AlN(10-10), with one OH on each top Al and one H on each top N, after replacing 1.1 OH per nm² by Br, 0.93 nm² cell / rev-vdW-DF2//r2SCAN+rVV10 (remark: the starting surface has a lower form) / ΔV_vac relative to the unmodified surface, referenced to the bulk-like potential in the slab interior 0.34 eV
the reaction SiCl2F2* → SiClF2* + Cl* on Si/Ti-terminated Ti5Si3(0001) / harmonic transition-state theory on optB88-vdW//rev-vdW-DF2 (remark: the same calculation in rev-vdW-DF2 missed its lab check on barriers; the program warned about an electronic state; the barrier may be too low, as DFT didn't follow the whole path; it probably has a faster way to split) / log10 of the forward rate coefficient in s⁻¹ at 200 °C 10.3 / log10 of the forward rate coefficient in s⁻¹ at 300 °C 10.8 / log10 of the forward rate coefficient in s⁻¹ at 400 °C 11.1 / log10 of the site-normalized backward rate constant in s⁻¹ at unit coverages, 300 °C -4.8 / log10 of the reaction probability per gas-surface collision at 300 °C 0.0
As2Se3 (amorphous), one H2O molecule, min.-energy site, 1 cell, d(center–nearest atom) = 3.02 Å in pristine glass, min. contact d(H···Se) = 2.50 Å / r2SCAN on r2SCAN+rVV10 geometries (remark: not checked against measurements; a learned potential made the glass) / E_sol (vs. free gas, < 0 if bound) -0.42 eV
alpha-quartz SiO2 (P3221), Ga on Si's site next to P on Si's site, charge +1, spin 1/2, about C1 symmetry, nucleus: O with 2 Si at 1.60 to 1.64 Å, 2.51 Å from the atom with the most spin / r2SCAN on HSE06 geometries (remark: HSE06, which gave the structure, may spread the hole too far) / oxygen-17 quadrupole coupling constant (QCC) -4.32 MHz / atomic spin population (Voronoi partitioning) 0.101 electrons
Al2O3 on the Ga-terminated GaAs(001) surface, O atom (bonded to 1 Ga at 1.81 Å, 1 Al at 1.83 Å and 1 Mg at 1.94 Å; bonded to the added Mg; 0.3 Å into the amorphous Al2O3 from the interface) at a Ga dangling bond (backed by two As and one O) with Mg in place of the Ga (charge +2; 0.2 Å into the amorphous Al2O3 from the interface) in a stack / PBEsol ΔSCF on HSE06 geometries (remark: atoms' shifts narrowly missed their lab check; one small model of the interface; includes a wider rearrangement of the stack; atoms move off their sites; the defect has rebonded away from its first site) / O 1s chemical shift from the average binding energy in the bulk-like region of the amorphous Al2O3 in the absence of the defect -0.78 eV / initial-state component of the O 1s binding-energy shift, referenced to the average peak position inside the pristine a-Al2O3 0.02 eV / ΔBE(O 1s), final-state component, w.r.t. avg. BE inside defect-free a-Al2O3 -0.80 eV
a-InGaZnO4 (cooling rate 3 K/ps), Ga atom (bonded to 4 O at 1.82 to 1.86 Å) (the highest in coupling of 3 such), melt-quench model no. 6, without defects / HSE06 on r2SCAN geometries (remark: such values missed their lab check; a learned potential made the glass; the sign means little, as η is near 1) / ⁷¹Ga quadrupolar coupling constant C_Q 7.3 MHz
SiH3N(CH3)2* dissociation to N(CH3)2* and SiH3* on Co–Si-terminated CoSi(100) with an adlayer of 20.5 Co atoms nm⁻², surface cell area 1.17 nm² / rev-vdW-DF2 (remark: this method missed its lab check on clean surfaces' barriers; only an estimate, as no saddle converged; a reactant or product has no intact minimum) / TS energy vs. gas-phase reactant -1.83 eV / transition-state destabilisation relative to the clean surface, both energies referenced to the gas (positive = less stable) -0.79 eV
alpha-quartz germanium dioxide, Y_{Ge}-Al_{Ge} pair, charge -1, spin 1/2, about C1 symmetry, nucleus: Ge with 4 O at 1.71 to 1.75 Å, 3.58 Å from the atom with the most spin / r2SCAN on HSE06 geometries / e²qQ/h of ⁷³Ge 21.3 MHz / atomic spin population (Voronoi partitioning) -0.001 electrons
wz-Al0.67Sc0.33N containing substitutional C and O at anion-site fractions of 2.08% and 2.08%, respectively, zero pressure, single Al32Sc16CN46O SQS realization, uniform (no nucleation or domain walls) switching through the layered hexagonal structure / PBEsol (remark: the same calculation in r2SCAN+rVV10 missed its lab check; real films switch at far lower fields) / forward intrinsic coercive field (maximum-slope estimate from the switching path) 8.9 MV/cm / ideal coercive field from the steepest point of the switching energy profile, backward 7.5 MV/cm
O adatom on Si-terminated TaSi2(10-12) at an O precoverage of 5.9 nm⁻², surface cell area 1.53 nm² / RPBE//rev-vdW-DF2 (remark: the same calculation in rev-vdW-DF2 missed its lab check on clean surfaces; the surface itself rearranges) / ΔEf [H2O(g)/H2(g) reference] -1.26 eV / adsorption energy relative to that on the clean surface (positive = destabilized) -0.25 eV
hydroxylated bixbyite-phase Y2O3(111) with 3.1 × 10¹⁴ bridging OH per cm², band of the symmetric Si-C stretch of CH3 bonded to Si (one mode per cell) at the reacting site after the step O-H* + SiMe3(NMe2) → O-SiMe3* + HNMe2, cell area 1.9 nm² / PBEsol (remark: such values missed their lab check in r2SCAN+rVV10; the product may have lower forms) / harmonic frequency ω 595 cm-1
gas-phase dissociative ionization e⁻ + SiMe3(CF3) → SiMe2(CF3)⁺ + CH3 + 2 e⁻ / CCSD(T)//ωB97X-D3(BJ) (remark: not checked against measurements) / thermodynamic threshold energy at 0 K 11.33 eV
indium-doped HfO2, antipolar orthorhombic phase (Pbca), 6.25% of cation sites doped, 1.56% of oxygen sites vacant as compensation, epitaxial constraint: polar phase (111), biaxial strain 0%, orientation of lowest energy for this phase, 1 SQS, Hf30In2O63 / HSE06 on r2SCAN+rVV10 geometries (remark: not checked against measurements) / computed energy gap (counting any defect levels) 5.29 eV
wurtzite gallium nitride (P6_3mc), Pb_{Ga} center, charge 0, spin 1/2, about C3v symmetry, nucleus: Ga with 4 N at 1.93 to 1.95 Å, 6.78 Å from the atom with the most spin, mean of 6 alike / HSE06 (remark: the isotropic part lacks core polarization) / gallium-69 contact hyperfine constant 7.31 MHz / ⁶⁹Ga anisotropic hyperfine parameter b (A∥ = a + 2b) 0.37 MHz
gaseous MnC15H38N4Si2, the monomer of Mn2(C9H20N3)2(hmds)2 (C9H20N3 has SMILES CCN(CC)C(=[N-])N(CC)CC), from the crystal, s.g. P-1, 2 f.u./primitive cell / rev-vdW-DF2 (remark: the crystal's bond lengths may be wrong, to judge by measurements) / dipole moment μ 3.13 D
amorphous In-Ga oxide (In:Ga = 2:1), O atom (bonded to 1 In and 2 Ga; 2.61 Å from the defect) at interstitial H (charge -1; as a hydroxyl; nearest metals Ga at 2.3 Å, Ga at 2.4 Å, In at 2.6 Å, In at 2.8 Å and Ga at 3.0 Å) / HSE06 on r2SCAN geometries (remark: such values missed their lab check; a learned potential made the glass; it may ionize in a larger cell; metals trap two of the electrons, and in HSE06 such forms are almost never as stable as charge +1; includes a lasting rearrangement of the glass) / C_Q (e²qQ/h) of ¹⁷O 4.06 MHz
amorphous Ga-Zn oxide (Ga:Zn = 5:1), O atom (bonded to 3 Ga and 1 Zn; 2.95 Å from the defect) at an O vacancy holding one H (charge -1; as H on metal; the missing O was bonded to 3 Ga; nearest metals Ga at 1.9 Å, Ga at 2.0 Å, Ga at 2.5 Å, Ga at 2.9 Å and Zn at 3.0 Å) / HSE06 on r2SCAN geometries (remark: such values missed their lab check; a learned potential made the glass; metals trap two of the electrons; includes a lasting rearrangement of the glass) / C_Q (e²qQ/h) of ¹⁷O 3.54 MHz
amorphous Si2N2O surface with 1.7 NH2/nm², 3.4 OH/nm² and 3.4 NH/nm², etch step (*NH)2(*O)SiF + HF(g) + NH3(g) → (*NH)(*O)SiF2 + *NH2 + NH3(g) (HF breaking the Si-N back bond, with NH3 as the proton's relay), at the Si initially coordinated to one F (1.59 Å), one O (1.64 Å) and two N (1.69, 1.71 Å), cleavage of its 1.71 Å bond, 1.18 nm² surface cell / r2SCAN+rVV10 (remark: this method missed its lab check on barriers; a higher saddle may lie on the way; a proton is already shared or passed in the adsorbed state; its edge-sharing tetrahedra may be unusually reactive; one patch of a glass that a learned potential made; one site of one small amorphous model; the surface is metastable, as it has a lower form) / reaction barrier measured from the adsorbed initial state 0.68 eV
clean GaAs(110) slab, F atom (in F5W; bonded to W; F-W 1.89 Å; one of 4 alike) of the adsorbed product of the step WF6 → WF5* + F*, 0.74 nm⁻² coverage / r2SCAN ΔSCF on r2SCAN+rVV10 geometries (remark: not checked against measurements; the product may have lower forms; less sure, as electrons probably drifted into a level that the hole pulls down) / F 1s binding energy shift relative to F bonded to W in gas-phase WF6 -3.24 eV / electronic relaxation part of the fluorine 1s XPS shift, referenced to F attached to W in WF6 vapour -2.65 eV
missing arsenic atom near the interface of In0.5Al0.5As coherently grown on In0.5Ga0.5As(001), d_int = 5.1 Å in In0.5Al0.5As (interface #1), 1NN shell: 2 Al, 2 In / TASK (remark: one site in one model; a metastable level in HSE06; the same calculation in HSE06 missed its lab check) / energy of the +1/0 transition level relative to the valence-band edge of In0.5Ga0.5As 0.80 eV / energy of the 0/-1 transition level relative to the valence-band edge of In0.5Ga0.5As 0.55 eV
GaSb:Ca (F-43m, N_Ca = 5.5×10²⁰ cm⁻³, 3.12% of Ga sites), supercell with periodic neutral dopants, lattice constants from r2SCAN+rVV10 for the undoped host, 3m site, no spin-orbit / LAK on r2SCAN geometries (remark: not checked against measurements; another form is close in energy, and other methods may prefer it) / doping-induced shift of the lowest sublevel of the split valence band edge 0.110 eV / spectral weight of the lowest VBM-derived level 46 % / doping shift ΔEv of the second-lowest-energy component of the split VB edge 0.157 eV / spectral weight in the next-to-lowest level arising from valence band edge splitting 41 %
Al(CH3CH(CH2)CH3)3* -> Al(CH3CH(CH2)CH3)2* + CH3CH(CH2)CH3* on Al/Ni-terminated NiAl(110) with 1.8×10¹⁴ PF3 cm⁻² preadsorbed, surface cell area 1.64 nm² / rev-vdW-DF2 (remark: this method missed its lab check on clean surfaces' barriers; the saddle has no imaginary mode on a rigid slab; the clean surface's value is doubtful) / transition-state destabilisation relative to the clean surface, both energies referenced to the gas (positive = less stable) -0.08 eV
nickel monosilicide (NiSi) (Pnma), As–O complex, with As substituting for Si and O sitting off-center in the Ni vacancy,, MnP prototype, 96-site cell, pair distance d = 2.91 Å vs 2.26 Å between their ideal sites, no host neighbors in common, O 3-fold coordinated by Si / RPBE on rescaled r2SCAN geometries (remark: not checked against measurements; may include binding to the vacancy beside O) / E_bind (> 0 attractive, < 0 repulsive) 0.482 eV
alpha-Al2O3 (R-3c), La on Al's site next to a vacancy of O, charge +1, spin 1/2, about C1 symmetry, nucleus: Al with 5 O at 1.78 to 2.00 Å, 2.94 Å from the atom with the most spin / DD-PBE0 on HSE06 geometries (remark: the sign means little, as η is near 1) / aluminum-27 nuclear quadrupole coupling eQV_zz/h 4.12 MHz
Nb2N (P-31m), Au on N's site, the lowest of the inequivalent sites, rich limits set by the pure elements or spontaneous vacancies, ignoring other compounds / RPBE on r2SCAN geometries (remark: not checked against measurements) / Au impurity formation energy in the Nb-rich limit, referenced to bulk Au 4.95 eV / Au impurity formation energy in the N-rich limit, referenced to bulk Au 7.39 eV
Ga substituting for Al near the interface of Al2O3 on Al0.25Ga0.75N(0001), 3.1 Å into amorphous Al2O3 from interface 2 (N face, (000-1), of Al0.25Ga0.75N), site bonded to 4 O / r²SCAN (remark: one site in one model; shallow levels aren't counted) / q (E_VBM ≤ EF ≤ E_CBM, Al0.25Ga0.75N) 0.00 e
the reaction Mo(acac)2* + O* → Mo(acac)* + CH3C(O)2CHC(CH3)O* on Mo(111), acac: acetylacetonate / RPBE//rev-vdW-DF2 / activation energy relative to the separately adsorbed reactants 1.55 eV
aqueous H2O2 oxidation, with HF participating, of the Si–Ge bond in a cluster mimicking SiGe (SiH(GeH3)2-GeH3), 1 mol dm⁻³ preassociated etchant, 3 further water molecules treated explicitly, oxidation in more than one elementary step / ωB97M-V/C-PCM//B3LYP-D4 (remark: this method missed its lab check; ωB97M-V's barriers for Ge and SiGe are far above those from measured etch rates) / Gibbs free energy barrier at 25 °C (largest rise from the reactants or any preceding minimum) 149.9 kJ mol⁻¹ / decadic logarithm of the Eyring–Polanyi rate per bond in s⁻¹ at 25 °C with the pre-formed etchant complex at 1 mol dm⁻³ -13.5
a-Ga2O3, O atom (bonded to 3 Ga; 2.69 Å from the defect) at an O vacancy holding two H (charge 0; as two H on metals; the missing O was bonded to 3 Ga; nearest metals Ga at 1.8 Å, Ga at 1.9 Å, Ga at 2.0 Å, Ga at 2.8 Å and Ga at 3.2 Å) / LAK on r2SCAN geometries (remark: such values missed their lab check; a learned potential made the glass) / C_Q (e²qQ/h) of ¹⁷O 5.93 MHz
(OH + H)/Si(100)-(2×1) at one pair per dimer with all OH along the same edge of the row, reaction O-H* + Ta(NMe2)5 → O-Ta(NMe2)4* + HNMe2 (first ligand exchange), 1.18 nm² supercell / r2SCAN+rVV10 (remark: so low a frequency is only rough) / lower limit for the imaginary reaction-coordinate frequency of the activated complex 197 cm-1
Mo_W in free-standing monolayer 2H-WSe2 under 2% biaxial compressive strain / r2SCAN+rVV10 (remark: a lower bound, as the guest's own compounds aren't counted; not checked against measurements) / formation energy at q = 0 under tungsten-rich conditions with body-centered cubic molybdenum as the Mo source -0.43 eV / formation energy at q = 0 under selenium-rich conditions with body-centered cubic molybdenum as the Mo source -2.02 eV
gaseous LuF3, name: lutetium trifluoride / G0W0@ωB97X-D3(BJ)//ωB97X-D3(BJ) (remark: not checked against measurements) / binding energy of occupied level 1 counted down from the HOMO, degenerate levels counted once 13.9 eV / binding energy of occupied level 2 counted down from the HOMO, degenerate levels counted once 14.0 eV / binding energy of occupied level 3 counted down from the HOMO, degenerate levels counted once 14.4 eV / binding energy of occupied level 4 counted down from the HOMO, degenerate levels counted once 14.9 eV / binding energy of occupied level 5 counted down from the HOMO, degenerate levels counted once 15.0 eV / binding energy of occupied level 6 counted down from the HOMO, degenerate levels counted once 17.3 eV